First-principles data

Crystal; Symmetry; System; Method; Remark; Result
Mg4Pd3Cd intermetallic; R-3m; constrained to the Mg4Pd3Zn lattice; PET-OMat-S (machine-learned potential); -; bulk modulus 97 GPa
CsZn4Bi3 intermetallic; P4/mmm; -; DFT (r2SCAN); doubtful; density of states within about 0.2 eV of the Fermi level 0.111 states/eV per atom
C3H3IO2; Cmce; under an applied pressure of 2 GPa; HSE06+D3(BJ); -; mean electron mass 1.60 electron masses
Ba2MgSeO6; Fm-3m; -; OFR2; -; median energy of the optical transitions 9.078 eV